orthorhombic MoRu₃ (Pmmn) by r2SCAN → Im ε_inter at ħω = 3 eV 36, Im ε_inter at ħω = 5 eV 11